r2SCAN gives amorphous Si<sub>0.53</sub>Mg<sub>0.33</sub>Y<sub>0.14</sub>O<sub>0.868</sub>N<sub>0.488</sub> (remark: a learned potential made the glass) a formation energy of -2.349 eV atom⁻¹.
r2SCAN+D3 gives amorphous Si<sub>8</sub>As<sub>16</sub>Te<sub>59.3</sub>Se<sub>16.7</sub> (at.%) (remark: a learned potential made the glass) a formation energy of 0.0254 eV atom⁻¹.
r2SCAN gives amorphous Si52Ta36Sr12 oxide (remark: a learned potential made the glass) a formation energy of -2.981 eV atom⁻¹.
r2SCAN gives amorphous (SiO<sub>2</sub>)<sub>0.765</sub>(Y<sub>2</sub>O<sub>3</sub>)<sub>0.136</sub>(Sc<sub>2</sub>O<sub>3</sub>)<sub>0.099</sub> (remark: a learned potential made the glass) a formation energy of -3.21 eV atom⁻¹.
r2SCAN predicts that amorphous (Al<sub>2</sub>O<sub>3</sub>)<sub>0.493</sub>(MgO)<sub>0.343</sub>(SiO<sub>2</sub>)<sub>0.164</sub> (remark: a learned potential made the glass) has a formation energy of -3.059 eV atom⁻¹.
r2SCAN predicts that amorphous (Al<sub>2</sub>O<sub>3</sub>)<sub>0.397</sub>(La<sub>2</sub>O<sub>3</sub>)<sub>0.19</sub>(SiO<sub>2</sub>)<sub>0.286</sub>(TiO<sub>2</sub>)<sub>0.127</sub> (remark: a learned potential made the glass) has a formation energy of -3.265 eV atom⁻¹.
r2SCAN predicts that amorphous Si<sub>0.82</sub>Mg<sub>0.18</sub>O<sub>1.585</sub>N<sub>0.157</sub> (remark: a learned potential made the glass) has a formation energy of -2.719 eV atom⁻¹.
r2SCAN+D3 predicts that amorphous As<sub>46</sub>Sb<sub>12</sub>Te<sub>42</sub> (at.%) (remark: a learned potential made the glass) has a formation energy of 0.0862 eV atom⁻¹.
r2SCAN+D3 predicts that amorphous Ge<sub>26</sub>Se<sub>74</sub> (at.%) (remark: a learned potential made the glass) has a formation energy of -0.138 eV atom⁻¹.
r2SCAN+D3 gives amorphous Ga<sub>11.5</sub>As<sub>39</sub>Se<sub>49.5</sub> (at.%) (remark: a learned potential made the glass) a formation energy of -0.165 eV atom⁻¹.
r2SCAN+D3 predicts that amorphous As<sub>19</sub>Te<sub>62.4</sub>S<sub>18.6</sub> (at.%) (remark: a learned potential made the glass) has a formation energy of 0.0703 eV atom⁻¹.
r2SCAN gives amorphous Si<sub>0.86</sub>Ti<sub>0.09</sub>Y<sub>0.05</sub>O<sub>1.18</sub>N<sub>0.53</sub> (remark: a learned potential made the glass) a formation energy of -2.307 eV atom⁻¹.